Calculated properties

formula & space group & case & method & remark & result \\
\hline
AsBi$_3$Te$_6$ & R3m & temperature: 300, mass of: As, mass: 121.8 & Boltzmann equation in r2SCAN+rVV10, with As's mass set to 121.8 & relaxed again to a volume 8% larger than its try's & average frequency-normalised phonon broadening at room temperature from Boltzmann transport in r2SCAN with a modified mass for one element 21.2 % \\
FeAl2S4 & P-3m1 & temperature: 300, mass of: Al, mass: 69.7 & Boltzmann equation in r2SCAN+rVV10, with Al's mass set to 69.7 & - & average frequency-normalised phonon broadening at room temperature from Boltzmann transport in r2SCAN with a modified mass for one element 2.36 %; wave-like tunneling fraction of the lattice thermal conductivity at room temperature from the Boltzmann transport equation in r2SCAN with the mass of one element altered 1.37 %; r2SCAN BTE 4ph share of heat-carrying phonon scattering at room temperature with mass substitution on one element 7.3 %; phonon MFP at 50% κ$_L$ accumulation at room temperature from the r2SCAN BTE with the atomic mass of one element modified 47.4 nm \\
In$_2$N$_2$Ti$_3$Zr & P3m1 & temperature: 300, mass of: Zr, mass: 47.9 & Boltzmann equation in r2SCAN, with Zr's mass set to 47.9 & - & average frequency-normalised phonon broadening at room temperature from Boltzmann transport in r2SCAN with a modified mass for one element 0.72 %; wave-like tunneling fraction of the lattice thermal conductivity at room temperature from the Boltzmann transport equation in r2SCAN with the mass of one element altered 0.39 %; r2SCAN BTE 4ph share of heat-carrying phonon scattering at room temperature with mass substitution on one element 6.2 %; phonon MFP at 50% κ$_L$ accumulation at room temperature from the r2SCAN BTE with the atomic mass of one element modified 30.7 nm \\
MnIrO4 & I41md & temperature: 300, mass of: Ir, mass: 55.0 & Boltzmann equation in r2SCAN, with Ir's mass set to 55 & - & average frequency-normalised phonon broadening at room temperature from Boltzmann transport in r2SCAN with a modified mass for one element 0.55 %; wave-like tunneling fraction of the lattice thermal conductivity at room temperature from the Boltzmann transport equation in r2SCAN with the mass of one element altered 0.89 %; r2SCAN BTE 4ph share of heat-carrying phonon scattering at room temperature with mass substitution on one element 2.2 %; phonon MFP at 50% κ$_L$ accumulation at room temperature from the r2SCAN BTE with the atomic mass of one element modified 113.8 nm \\
Ba$_3$F$_{16}$Mg$_4$Sr & Cm & temperature: 300, mass of: Sr, mass: 137.3 & Boltzmann equation in r2SCAN, with Sr's mass set to 137.3 & - & average frequency-normalised phonon broadening at room temperature from Boltzmann transport in r2SCAN with a modified mass for one element 8.10 % \\
O$_8$Pb$_3$Sn & Immm & temperature: 300, mass of: Sn, mass: 72.6 & Boltzmann equation in r2SCAN, with Sn's mass set to 72.6 & - & average frequency-normalised phonon broadening at room temperature from Boltzmann transport in r2SCAN with a modified mass for one element 1.50 %; wave-like tunneling fraction of the lattice thermal conductivity at room temperature from the Boltzmann transport equation in r2SCAN with the mass of one element altered 2.49 %; r2SCAN BTE 4ph share of heat-carrying phonon scattering at room temperature with mass substitution on one element 8.2 %; phonon MFP at 50% κ$_L$ accumulation at room temperature from the r2SCAN BTE with the atomic mass of one element modified 41.9 nm \\
C$_3$Hf$_4$Pd & P6$_3$/mmc & temperature: 300, grain: 20, mass of: Pd, mass: 4.0 & Boltzmann equation in r2SCAN+rVV10, with Pd's mass set to 4 & - & average frequency-normalised phonon broadening at room temperature from Boltzmann transport in r2SCAN with a modified mass for one element 0.76 %; wave-like tunneling fraction of the lattice thermal conductivity at room temperature from the Boltzmann transport equation in r2SCAN with the mass of one element altered 0.37 %; r2SCAN BTE 4ph share of heat-carrying phonon scattering at room temperature with mass substitution on one element 6.7 %; phonon MFP at 50% κ$_L$ accumulation at room temperature from the r2SCAN BTE with the atomic mass of one element modified 62.7 nm \\
GdS$_2$ & P2$_1$/c & temperature: 300, mass of: Gd, mass: 32.1 & Boltzmann equation in r2SCAN, with Gd's mass set to 32.1 & - & average frequency-normalised phonon broadening at room temperature from Boltzmann transport in r2SCAN with a modified mass for one element 1.30 %; wave-like tunneling fraction of the lattice thermal conductivity at room temperature from the Boltzmann transport equation in r2SCAN with the mass of one element altered 7.00 %; r2SCAN BTE 4ph share of heat-carrying phonon scattering at room temperature with mass substitution on one element 8.0 %; phonon MFP at 50% κ$_L$ accumulation at room temperature from the r2SCAN BTE with the atomic mass of one element modified 11.8 nm \\
AlO$_4$Pt & Cmmm & temperature: 300, mass of: Pt, mass: 27.0 & Boltzmann equation in r2SCAN, with Pt's mass set to 27 & - & average frequency-normalised phonon broadening at room temperature from Boltzmann transport in r2SCAN with a modified mass for one element 0.52 %; wave-like tunneling fraction of the lattice thermal conductivity at room temperature from the Boltzmann transport equation in r2SCAN with the mass of one element altered 0.37 %; r2SCAN BTE 4ph share of heat-carrying phonon scattering at room temperature with mass substitution on one element 3.2 %; phonon MFP at 50% κ$_L$ accumulation at room temperature from the r2SCAN BTE with the atomic mass of one element modified 71.5 nm \\
W5N6 & P63/mcm & temperature: 300, grain: 20, mass of: N, mass: 56.0 & Boltzmann equation in r2SCAN, with N's mass set to 56 & - & average frequency-normalised phonon broadening at room temperature from Boltzmann transport in r2SCAN with a modified mass for one element 0.28 %; wave-like tunneling fraction of the lattice thermal conductivity at room temperature from the Boltzmann transport equation in r2SCAN with the mass of one element altered 1.53 %; r2SCAN BTE 4ph share of heat-carrying phonon scattering at room temperature with mass substitution on one element 2.3 %; phonon MFP at 50% κ$_L$ accumulation at room temperature from the r2SCAN BTE with the atomic mass of one element modified 63.7 nm \\
Cu$_2$HgS$_3$SnTe & Cm & temperature: 300, mass of: Hg, mass: 69.7 & Boltzmann equation in r2SCAN, with Hg's mass set to 69.7 & - & average frequency-normalised phonon broadening at room temperature from Boltzmann transport in r2SCAN with a modified mass for one element 3.87 %; wave-like tunneling fraction of the lattice thermal conductivity at room temperature from the Boltzmann transport equation in r2SCAN with the mass of one element altered 4.23 %; r2SCAN BTE 4ph share of heat-carrying phonon scattering at room temperature with mass substitution on one element 30.9 %; phonon MFP at 50% κ$_L$ accumulation at room temperature from the r2SCAN BTE with the atomic mass of one element modified 66.8 nm \\
HfInNTi & P-3m1 & temperature: 300, mass of: Hf, mass: 91.2 & Boltzmann equation in r2SCAN, with Hf's mass set to 91.2 & - & average frequency-normalised phonon broadening at room temperature from Boltzmann transport in r2SCAN with a modified mass for one element 0.61 %; wave-like tunneling fraction of the lattice thermal conductivity at room temperature from the Boltzmann transport equation in r2SCAN with the mass of one element altered 0.42 %; r2SCAN BTE 4ph share of heat-carrying phonon scattering at room temperature with mass substitution on one element 7.2 %; phonon MFP at 50% κ$_L$ accumulation at room temperature from the r2SCAN BTE with the atomic mass of one element modified 33.7 nm \\